Calculations on a Zn atom (bonded to 4 O and 1 H; to 4 O without the defect; 2.00 Å from the defect) at interstitial H (charge -1; as H on metal; nearest metals In at 1.8 Å, Ga at 2.0 Å, Zn at 2.0 Å, Ga at 2.8 Å and Ga at 3.1 Å) in amorphous In-Ga-Zn-O (In:Ga:Zn = 3:2:1) with r²SCAN (remark: not checked against measurements; a learned potential made the glass; usually not the lowest form at this charge; without the cell's charged background, about 0.2 eV higher per unit of positive charge; with the core hole its sign may differ) yield a Zn 1s binding energy shift without final-state effects, relative to the Zn average in the defect-free film of 0.20 eV and a ΔEB(Zn 1s, initial state) with respect to the same site in the defect-free cell of 0.05 eV. With ωB97M-V/SMD//B3LYP-D4 with no outer waters, we obtain for the aqueous conversion of [Zr(C4H5NO4)(OH)2(H2O)2] (pentagonal bipyramidal, singlet, ligand bound by 1 amine N and 2 carboxyl O) to [Zr(C4H5NO4)(OH)2(H2O)] (octahedral, singlet, ligand bound by 1 amine N and 2 carboxyl O) (balanced by liquid water; ligand, in any protonation state: iminodiacetate) (remark: not checked against measurements) a standard ΔG at 25 °C of 9.5 kJ mol⁻¹. Calculations on the gas-phase protolysis Rh(hfac)(CO)2 + (CH3)2NNH2 → Rh(CH3N(CH3)NH)(CO)2 + Hhfac (Hhfac: hexafluoroacetylacetone (enol), hfac: hexafluoroacetylacetonate) with PW6B95-D3(BJ)//ωB97X-D3(BJ) (remark: the same calculation in ωB97M-V missed its lab check on activation energies; a lower saddle may exist; one step's saddle wasn't found in DFT) yield an enthalpy of the singlet transition state for step 1 of 2 relative to the separated reactants at 298 K of 40.8 kJ mol⁻¹. With r2SCAN+rVV10, we obtain for initially bare tetragonal SrTiO3(001), SrO-ended, after adsorbing 2.5 HF per nm² (1.21 nm² cell) an avg. Bader partial charge prior to modification, surface O binding 1 added H of -1.39 e, a mean Bader charge of surface O bonded to 1 added H, after modification of -1.40 e, a mean length of the intact back bonds to Sr, Ti before the modification (surface O bonded to 1 H of the added atoms) of 2.528 Å and a mean length of the intact back bonds to Sr, Ti after the modification (surface O bonded to 1 H of the added atoms) of 2.601 Å. With ωB97M-V/C-PCM//B3LYP-D4, we obtain for the aqueous oxidation of the Si-Ge bond in SiH(GeH3)(OH)-GeH3, a cluster model of SiGe, by peracetic acid with HF (3 further explicit waters, etchant at 1 mol/L, its parts already together, multistep oxidation) (remark: this method missed its lab check; the change with temperature is unreliable; ωB97M-V's barriers for Ge and SiGe are far above those from measured etch rates) a per-bond log10 TST rate (rate in s⁻¹) for 1 M preassociated etchant at T = 80 °C of -1.0. Calculations on a Ga atom (neighbours O at 1.84, 1.89, 1.91 and 2.02 Å; nearest metal Ga at 3.15 Å; 5.85 Å from the defect) at an O vacancy holding one H (charge 0; as H on metal; the missing O was bonded to 1 In and 2 Ga; nearest metals Ga at 1.9 Å, In at 2.2 Å, Ga at 2.3 Å, Ga at 3.1 Å and Ga at 3.5 Å) in amorphous InGaO_x (In/Ga = 1/5) with r²SCAN (remark: not checked against measurements; a learned potential made the glass; this method's Ga and In couplings were 30 to 70% too small in two measured radicals; the isotropic part lacks core polarization; this form is never the stable one in HSE06) yield a ⁶⁹Ga isotropic hyperfine coupling constant of 108 MHz, a smallest-magnitude principal component of the ⁶⁹Ga HFC tensor of 104 MHz, a principal ⁶⁹Ga hyperfine coupling constant of intermediate magnitude of 104 MHz and a ⁶⁹Ga hyperfine principal value (largest in magnitude) of 116 MHz. Calculations on intact adsorbed OH on bare W(110) (coverage 0.88 per nm²) with r2SCAN on r2SCAN+rVV10 geometries yield a Φ_(surface+adsorbate) of 4.45 eV. Calculations on Hf at a substitutional site in diamond (C) (charge +1, spin 1/2, about Cs symmetry, nucleus: C with 4 C at 1.51 to 1.60 Å and 1 Hf at 2.27 Å, 1.53 Å from the atom with the most spin, mean of 2 alike) with r2SCAN on HSE06 geometries (remark: in a test radical the isotropic part was over 25% off the all-electron value) yield a ¹³C Fermi contact term a of -5.96 MHz and a ¹³C anisotropic hyperfine parameter b (A∥ = a + 2b) of 1.83 MHz. With GGA-PBEsol, we obtain for the band of the rock of CH3 bonded to Al (mixed with the rock of CH3 bonded to Ga; the highest in wavenumber of 4 such; one mode per cell) at the reacting site before the step AlMe2* → AlMe* + Me* (earlier: AlMe3 monomer dissociates at its bond to Me) on bare amorphous-InGaZnO4 surface (1.2 nm² cell) (remark: not checked against measurements; one small patch, and a learned potential made the glass; rough, from few k-points) an IIR per cell (in-plane, x + y) of 110 km/mol. Calculations on C_O with added H near the a-Al2O3/a-In3GaZn2O8 interface (2.3 Å into the amorphous In3GaZn2O8 from interface 1) with HSE06 (remark: one site in one model; a nearby site is lower; a lower state of another sort isn't counted; includes a wider rearrangement of the stack; its depth differs with its charge; not checked against measurements) yield an E_bind of H (isolated-atom reference, positive = stable against loss of the atom), same charge +4 with and without the atom of 1.26 eV. Calculations on the aqueous HO2⁻ etch step that breaks the Si-N bond of the SiCN model cluster Si(CH2SiH3)(OH)2-NHSiH3 but not the etchant's O-O bond (3 further explicit waters, etchant at 1 mol/L, associative path) with PBE0-D3(BJ)/SMD//B3LYP-D4 (remark: this method missed its lab check; ωB97M-V's Si-N barriers are far below those from measured etch rates) yield an effective activation Gibbs energy at 25 °C (maximum rise above the lowest preceding minimum, reactants included) of 60.8 kJ mol⁻¹ and a log10 of the Eyring rate constant per bond (s⁻¹) at 25 °C and 1 M etchant of 2.1. Calculations on Hf incorporated on the Si sublattice paired with Hf incorporated on the Si sublattice in α-quartz SiO2 (P3_221) (charge -1, spin 1/2, about C1 symmetry, nucleus: Hf with 4 O at 1.95 to 1.98 Å, part of the defect and with the most spin) with HSE06 (remark: hardly checked against measurements for such a metal; the orbital term is left out, and may be large; the isotropic part lacks core polarization) yield an isotropic hyperfine coupling constant of ¹⁷⁷Hf of 364 MHz and a dipolar ¹⁷⁷Hf hyperfine coupling constant T (A∥ = a_iso + 2T) of 12.0 MHz. With B3LYP-D4/C-PCM, we obtain for H3PO4 attack on a Ge(OH)3-OGe(OH)3 cluster representing GeO2 with Ge–O bond rupture in aqueous medium (no further explicit waters, etchant at 1 mol/L, associative path) (remark: this method missed its lab check) a free energy rise between the two structures that determine the ωB97M-V barrier (25 °C) of 52.0 kJ mol⁻¹. With rev-vdW-DF2 on r2SCAN+rVV10 geometries, we obtain for one F atom on free-standing monolayer h-BN with a vacancy cluster of one N and its three nearest neighbours (remark: barely checked against measurements; a lower site may be missing) an adsorption energy E_ads at the most favourable site (referenced to the free atom, positive means bound) of 3.52 eV, a ΔE relative to ½ F2, deepest site of -2.34 eV and an energy of the most stable site referenced to the pristine-sheet adatom of -1.43 eV. With r2SCAN+rVV10, we obtain for the ligand transfer F* + SiHCl(CH3)2 → H* + SiFCl(CH3)2, which hands H to a top Hf atom (originally bonded to 5 F and 3 O) on fluorinated monoclinic HfO2(-111), with 18.3 F per nm² (1.31 nm² cell) (remark: the starting site has a lower form; the surface is metastable, as it has a lower form) a TS Bader partial charge on the reacting Hf atom of 2.70 e, a TS Bader partial charge on the reacting F atom of -0.84 e, a TS Bader partial charge on the reacting Si atom of 3.00 e and a TS Bader partial charge on the reacting H atom of -0.51 e. With PBE0-D3(BJ)/SMD//B3LYP-D4, we obtain for the aqueous cleavage of the Zn-O bond of Zn(OH)(H2O)2-OSn(OH)3 (a cluster model of an oxide of In, Ga, Zn or Sn, such as IGZO or ITO) by oxalic acid (3 further explicit waters, etchant at 1 mol/L, a path on which the metal first binds the new group) (remark: this method missed its lab check; the metal has fewer neighbors than in many solids, so may react far more easily than its film; the metal may hold too few waters; ωB97M-V's barriers on metals are below measured ones; forms with a further bridge, which can be much lower, were left out) an effective activation Gibbs energy at 25 °C (maximum rise above the lowest preceding minimum, reactants included) of 14.3 kJ mol⁻¹ and a log10 of the Eyring rate constant per bond (s⁻¹) at 25 °C and 1 M etchant of 10.3.